Computed values

PW6B95-D3(BJ)//ωB97X-D3(BJ) gives the reactant complex of the gas-phase oxidative addition Ru(tmm)(CO)2 + NH3 → RuH(NH2)(tmm)(CO)2 (singlet; tmm: trimethylenemethane) (remark: not checked against measurements) an enthalpy relative to the separated reactants at 298 K of -110.1 kJ/mol.
r²SCAN molecular dynamics gives the recoil ejection of SiCl from the surface of Si0.5Ge0.5(100)-2×1 passivated with one chlorine atom per dimer atom (kick along the outward normal to the group SiCl as a whole, which has 1 Si-Si and 2 Si-Ge bonds to the surface and whose Si lies 2.05 Å below the highest atom, 1.22 nm² cell at 0 K, one trajectory after a recoil of 7.958 eV) a kinetic energy of SiCl along the surface normal at t = 125.78 fs of 1.01 eV, a kinetic energy of SiCl along the surface normal at t = 156.07 fs of 0.78 eV and a kinetic energy of SiCl along the surface normal at t = 190.86 fs of 0.64 eV.
LAK on r²SCAN geometries gives a Ga atom (bonded to 4 O at 1.81 to 1.89 Å) in a-InGaZnO4 cooled at a rate of 270 × 10¹² K/s (no defects, quench #8) (remark: such values missed their lab check; a learned potential made the glass) a ⁷¹Ga C_Q of 14.4 MHz.
rev-vdW-DF2//r²SCAN+rVV10 gives the reaction O-H* + Ru(EtCp)(NC4H4) → O-Ru(EtCp)* + pyrrole (Ru(EtCp)(NC4H4) = (ethylcyclopentadienyl)(pyrrolyl)ruthenium) at a full inhibitor layer of acetic acid (bound by AcOH + OH* → C2H3O2* + H2O; 3.4 per nm²) on amorphous SiO2 surface bearing 4.1 OH groups per nm² (1.45 nm² periodic slab model) (remark: not checked against measurements; one patch of a glass that a learned potential made; the separated products may be too high; the slab has a lower form) a ΔE_r for non-interacting reactants going to non-interacting products of 0.99 eV.
r²SCAN + T-matrix and Boltzmann transport gives a S_As center in gallium arsenide GaAs (charge state +1, free-carrier scattering neglected) (remark: this method missed its lab check on dopants that give free carriers; the defect's scattering is probably a little low) a concentration of defects at which the phonon thermal conductivity at 300 K falls by 10% of 6.1e+19 per cm³ and a concentration of defects at which the phonon thermal conductivity at 300 K falls by 50% of 9.3e+20 per cm³.
RPBE-D3//r²SCAN+rVV10 predicts that C2H6* on rutile TiO2(110) fluorinated with 5.2 on-top and 5.2 bridging F per nm² (undissociated, 0.87 molecules/nm²) (remark: not checked against measurements; depends on the slab's thickness; the surface is metastable, as it has a lower form) has a ΔE_ads (negative means binding) of -0.22 eV.
PBE0-D3(BJ)/SMD//B3LYP-D4 gives the reaction HBr + Zr(OH)3(OZr(OH)3) → ZrBr(OH)3 + Zr(OH)4 in aqueous solution (undissociated solutes at 1 mol L⁻¹ in pure water, no explicit solvent molecules) (remark: checked against only a few measurements) a reaction Gibbs energy Δ_rG at 25 °C of -40.4 kJ/mol.
HSE06-D3(BJ)//r²SCAN+rVV10 predicts that the reaction O-H* + Ru(PhEt)(Et-chd) → O-Ru(Et-chd)(PhEt·H)* (Ru(PhEt)(Et-chd) = (1-ethyl-1,4-cyclohexadiene)(ethylbenzene)ruthenium) on hydroxylated monoclinic ZrO2(-111) with 4.5 bridging OH nm⁻² (1.33 nm² periodic slab model) (remark: not checked against measurements) has an adsorbed-product state energy with respect to the isolated reactants of -0.20 eV.
DLPNO-CCSD(T)/CBS//B3LYP-D4 plus ωB97M-V/SMD solvation predicts that the aqueous cleavage of the Si-Ge bond of SiH2(OH)-GeH3 (a cluster model of SiGe) by HF (3 further explicit waters, etchant at 1 mol/L, associative path) (remark: this method missed its lab check; in ωB97M-V/SMD it lies below a neighboring minimum, so is no barrier from that side) has a ΔG‡(TS1) relative to separated reactants (Si–F formation + 2 H transfers, 25 °C) of 69.4 kJ/mol and a free energy of the third transition state (2 hydrogen transfers) relative to the isolated reactants at 25 °C of 54.8 kJ/mol.
a mean-field microkinetic model on optB88-vdW//rev-vdW-DF2 (worse than guessing on published processes) predicts that thermally activated molybdenum ALD on (110)-oriented Mo with (η5-C5H5)Mo(CO)3H in the first half-cycle and O3 in the second (doses: 10 Pa for 2 s then 100 Pa for 10 s, with 5 s purges) (remark: this model missed its lab check; the model has no sink for the precursor's carbon, so any that stays limits growth; saturation is unsure, as dense layers rebuild the surface; self-limited growth) has a net Mo deposition per ALD cycle at 400 °C of 3.6 atoms/nm².
r²SCAN+rVV10 predicts that wurtzite AlN with Y on 16.7% of the cation sites, with the dopants confined to every second basal plane (stress-free, Al40Y8N48 cell, single domain) (remark: this method missed its lab check) has a piezoelectric charge constant d33 of 7.9 pm/V, a piezoelectric charge constant d31 of -3.4 pm/V, a piezoelectric charge constant d15 of -4.7 pm/V and a thin-film piezoelectric coefficient d33,f along c, substrate-clamped of 5.25 pm/V.
DFT (r2SCAN) gives a P_N center in gallium nitride GaN (most favourable atomic arrangement for each defect charge) (remark: one charge would lose its carrier to a band; not checked against measurements) a trap level E_t − E_v (+/0) of -0.01 eV, a pressure coefficient of ε(+1/0) − E_V of -1 meV/GPa and a pressure coefficient of E_C − ε(+1/0) of 36 meV/GPa.
HSE06-D3(BJ)//r²SCAN+rVV10 gives the reaction Ga* + 3 F* + 3 HNMe2(g) → Ga vacancy + Ga(NMe2)3(g) + 3 HF(g) at a top Ga atom (originally bonded to 5 F) on fivefold site of GaF3(01-12) (in-plane supercell area: 2.01 nm2) (remark: r2SCAN+rVV10 missed its lab check on which materials etch) an energy change of the overall reaction per etched atom of 5.59 eV.
DFT (PBEsol) gives TiO2 (anatase, 8 f.u.) with Y on 2 of the Ti sites and F on 2 of the O sites (most stable configuration found, cell and ions fully relaxed, P-1 symmetry, ideal anatase axes (a ≤ b)) (remark: not checked against measurements; the anatase cell is partly reconstructed) an a-axis length of 3.660 angstrom, a cell parameter along the b axis of 3.744 angstrom, a c of 10.774 angstrom, a volume per formula unit of 36.46 Å^3 and a maximum deviation of the cell angles from 90° of 8.9 deg.
ωB97M-V//ωB97X-D3(BJ) gives gaseous CoClBr (name: bromochlorocobalt) a spin degeneracy of the electronic ground state of 4.
transition-state theory on ωB97M-V//r²SCAN+rVV10 gives the reaction [C5H7O2]* + Ru(tmm)(CO)3 → [C5H7O2]Ru(tmm)(CO)2* + CO (Ru(tmm)(CO)3 = tricarbonyl(trimethylenemethane)ruthenium) at a full inhibitor layer of acetylacetone (enol) (bound by Hacac + NH2* → C5H7O2* + NH3; 3.4 per nm²) on a-Si3N4 with 4.3 NH2/nm² and 4.3 NH/nm² (10 Pa gas pressure, 1.16 nm² cell) (remark: not checked against measurements; from a constrained structure, not a true saddle; its edge-sharing tetrahedra may be unusually reactive; one patch of a glass that a learned potential made; the slab has a lower form; with estimated vibrations) a log10(net TOF / s⁻¹) at 150 °C, without competing reactions of -18.2, a log10(net TOF / s⁻¹) at 250 °C, without competing reactions of -14.8 and a log10(net TOF / s⁻¹) at 350 °C, without competing reactions of -12.4.
DFT (r2SCAN) predicts that an In atom (bonded to 5 O at 2.06 to 2.19 Å) in amorphous mixed oxide of indium, gallium and zinc in the atomic proportions 1:3:6 (no defects, quench #4) (remark: such values missed their lab check, which had only other elements; a learned potential made the glass) has a quadrupole coupling constant C_Q of ¹¹⁵In of 200 MHz and an asymmetry parameter η of the electric field gradient tensor of 0.89.
r²SCAN-D4//PBE0-D3(BJ) gives the gas-phase reaction WOF4(OH2) → WOF4 + H2O (remark: this method missed its lab check) a reaction enthalpy for bond cleavage at 298 K of 70.9 kJ/mol.
B3LYP-D4/C-PCM with 12 explicit outer waters gives aqueous-phase NH2OH (singlet, protonated at O on N; ligand, in any protonation state: hydroxylamine) an average number of solute–outer water hydrogen bonds with the solute as donor of 1.7 and an average number of solute–outer water hydrogen bonds with the solute as acceptor of 2.
PBE0-D3(BJ)//ωB97X-D3(BJ) predicts that the gas-phase dissociative electron attachment e⁻ + ZnFBr → ZnBr + F⁻ (remark: not checked against measurements) has a thermodynamic threshold energy at 0 K of 1.73 eV.
hybrid DFT (HSE06) predicts that the Sr_Hf-H_i complex in monoclinic HfO2 (space group P21/c, monoclinic) (spin-polarized, total moment 1 μB at charge state -2 and 0 μB at charge state -3) (remark: one charge is never the lowest (negative U); the pair isn't bound at some charges) has a trap level E_t − E_v (2-/3-) of 2.82 eV and a trap depth E_c − E_t (2-/3-) of 2.90 eV.
r²SCAN+rVV10 predicts that coherently strained W on V(110) (film thickness 1 ML) (remark: the slab's magnetism may be an artefact) has a Φ of 5.22 eV, a minimum first-layer–substrate V distance of 2.64 angstrom, a Bader charge q per atom, first atomic layer of -0.35 e, a surface-layer spin moment per atom, magnitude, from Hirshfeld analysis of 0.00 Bohr magnetons and a surface d-band center vs. E_F, top layer of 0.20 eV.
LDA on r²SCAN+rVV10 geometries gives a T-phase (P42/nmc) Hf0.5Zr0.5O2 (101) film with 5 layers of metal ions and vacuum on both sides (uncapped, strained -1.5% along both in-plane axes, Hf and Zr each occupying every other cation plane, face indexed on a 3.6 × 3.6 × 5.2 Å lattice) (remark: not checked against measurements) a γ_surf (mean of both faces, relative to the equally strained crystal) of 1.30 J/m², an energy with respect to strain-free monoclinic bulk (P21/c) of 442.2 meV per cation, a bulk energy change from the unstrained monoclinic (P21/c) phase to the parent crystal at the slab's strain of 86.5 meV per cation and a vacuum level on the side the polarization points toward minus that on the opposite side of -0.05 eV.
RPA@PBEsol//r²SCAN+rVV10 predicts that NH3 on the 2×1 Si(100) surface, each dimer half OH- and half H-terminated, with the OH ends all on one side of the row (undissociated, 0.85 molecules/nm²) (remark: not checked against measurements) has a ΔE_ads (negative means binding) of -0.56 eV.
detailed balance with unit sticking on optB88-vdW//rev-vdW-DF2 predicts that cyclo[CH2CH2CH2CHCH] adsorbed on Si-terminated C49-TiSi2(021) (axes a < c < b) (remark: the same calculation in rev-vdW-DF2 missed its lab check on binding energies) has a log10 k_des(200 °C) in s⁻¹ of 5.4, a log10 k_des(300 °C) in s⁻¹ of 7.6 and a log10 k_des(400 °C) in s⁻¹ of 9.1.
DFT (r2SCAN) gives Ir (space group Fm-3m) (in uniaxial strain normal to (111), lateral lattice held) a longitudinal elastic constant C_L in the small-strain limit of 750 GPa.
transition-state theory on HSE06-D3(BJ)//r²SCAN+rVV10 predicts that tricarbonyl(1,3-cyclohexadiene)ruthenium adsorbed on AlN(0001) with 3/4 ML NH2 and 1/4 ML NH3 on the top-layer Al atoms (1.00 nm² periodic slab model) (remark: not checked against measurements; the polar slab has an unscreened field) has a molecular desorption activation energy from the local Arrhenius slope at 250 °C of 0.52 eV, a log10(k_des/s⁻¹) for molecular desorption at 150 °C of 11.5 and a log10(k_des/s⁻¹) for molecular desorption at 250 °C of 12.7.
scalar-relativistic MP2 gives a pair of neutral K and Pd atoms in vacuum (lowest state found, referenced to the free atoms) (remark: not checked against measurements) an interatomic potential energy U(r) at r = 2.2 Å of -0.538 eV.
vdW-DF2 predicts that SiH3(NiPr2) adsorbed on bare θ-TaN(0001), ending in Ta (coverage 1.12 per nm², intact) (remark: the surface is metastable, as it has a lower form; at best metastable, as a reacted form is lower in r2SCAN+rVV10) has a d_min(Si_ads-Ta_surf) of 2.65 angstrom.
ωB97M-V without VV10//ωB97X-D3(BJ) gives gaseous RuCl4 (name: ruthenium tetrachloride) (remark: a ground state's spin is unsure) a permanent dipole moment (PDM) of 0.00 D.
transition-state theory on rev-vdW-DF2//r²SCAN+rVV10 gives bis(ethylcyclopentadienyl)ruthenium adsorbed on a full inhibitor layer of bis(dimethylamino)dimethylsilane (bound by SiMe2(NMe2)2 + H* → SiC4H12N* + C2H7N; 1.4 per nm²) on Cu native-oxide surrogate, Cu2O(100) with 5.6 bridging OH per square nanometer (10 Pa gas pressure, 1.43 nm² cell) (remark: not checked against measurements; with estimated vibrations) a log10 θ_mol,eq (fractional, non-reactive) at 250 °C of -8.6.
hybrid DFT (HSE06) predicts that Bi on La's site in hexagonal La2O3 (space group P-3m1) (with the pure elements as reservoirs) (remark: a hybrid suits this metal reservoir poorly; not checked against measurements) has a defect formation energy E^f for a mid-gap Fermi level of 6.05 eV, a most stable charge state with the Fermi level at midgap of 0.00 e, an energy of formation for net charge 0 with the electron chemical potential at the VBM of 6.05 eV, an energy of formation for net charge -3 with the electron chemical potential at the VBM of 18.14 eV and an energy of formation for net charge -4 with the electron chemical potential at the VBM of 22.38 eV.